Computed values

crystal; system; theory; remark; result
gas-phase reaction SiCl3(OiPr) → SiCl3(OH) + propene; -; transition-state theory on CCSD(T)//PBE0-D3(BJ); not checked against measurements; "log10(k∞/s⁻¹) at 200 °C -11.8; log10(k∞/s⁻¹) at 300 °C -7.3; log10(k∞/s⁻¹) at 400 °C -4.1"
amorphous Si3N4 with 4.3×10¹⁴ cm⁻² NH2 and 4.3×10¹⁴ cm⁻² NH; "tricarbonyl(trimethylenemethane)ruthenium adsorbed on a full inhibitor layer of trichloro(propyl)silane (bound by Si(nPr)Cl3 + H* → SiC3H7Cl2* + HCl; 2.6 per nm²), at a gas pressure of 10 Pa, in a 1.16 nm² simulation cell"; transition-state theory on ωB97M-V//r2SCAN+rVV10; "not checked against measurements; one patch of a glass that a learned potential made; the slab has a lower form; with estimated vibrations"; log10 of the equilibrium fractional coverage by the intact molecule at 250 °C, ignoring reactions -7.8
interstitial H at the asymmetric 52.2° grain boundary (3 -4 0)/(2 -11 10) (Σ75) in fcc Cu; site ranked 107 of 151 from the most stable by a learned potential, 1.04 solute atoms per nm²; r2SCAN + Landauer transport; "this method missed its lab check on pure metals' clean boundaries; may depend on the cell's size"; "RA_doped − RA_clean 0.015 fΩ m²; area-normalized resistance 0.211 fΩ m²; average probability of electron reflection 19.7 %; ballistic Landauer conductance per unit area 0.9374 ×10¹⁵ S/m²"
hydroxylated monoclinic HfO2(-111), with 2.3 terminal OH and 2.3 bridging OH per nm², after adsorbing 3.1 HCl per nm²; 1.31 nm² cell; r2SCAN+rVV10; a rebuilt layer, which a real surface needn't reach; vacuum level shift relative to the unmodified surface, referenced to the electrostatic potential deep in the slab 0.57 eV
dissociation of adsorbed cyclo[C(CH(CH3)2)CHCHC(CH3)(O)CHCH] into cyclo[C(CH(CH3)2)CHCC(CH3)(O)CHCH]* and H* on Ru(10-15); -; rev-vdW-DF2; this method missed its lab check; ETS − EIS, with the adsorbed reactant as initial state 0.62 eV
4H polytype of SiC (P6₃mc) with indium substituted for 2.78% of its carbon atoms (1.3×10²¹ dopants per cm³); periodic array of neutral dopants, site beside 4 Si (hexagonal), at the undoped r2SCAN lattice, site symmetry 3m; r2SCAN; "not checked against measurements; another form is close in energy, and other methods may prefer it"; "average first-shell distance around indium 2.274 Å; distance from In to its closest neighboring atom 2.265 Å; maximum nearest-neighbour distance of In 2.277 Å; displacement Δr of In relative to the host lattice site 0.05 Å; supercell magnetic moment per dopant atom 0.69 Bohr magnetons; average nearest-neighbor distance of the replaced atom in the undoped crystal 1.886 Å"
C on O's site near the interface of amorphous Al2O3 on amorphous InGaZnO4; 1.2 Å into the amorphous InGaZnO4 from interface 1; HSE06; "one site in one model; one charge is only metastable; its depth differs with its charge; this method missed its lab check"; thermodynamic transition level ε(-1/-2) relative to the valence band maximum of amorphous InGaZnO4 3.72 eV
rutile TiO2 supercell (8 formula units) with 2 In and 2 Ta substituting for Ti atoms; lowest arrangement found, stress-free, space group Ima2, the ideal rutile cell's axes a ≤ b; LDA; not checked against measurements; "unit-cell edge length a 4.672 Å; lattice parameter b 4.672 Å; cell length c 3.041 Å; volume per f.u. 33.18 Å^3; maximum absolute deviation of the lattice angles α, β, γ from 90° 1.3 deg"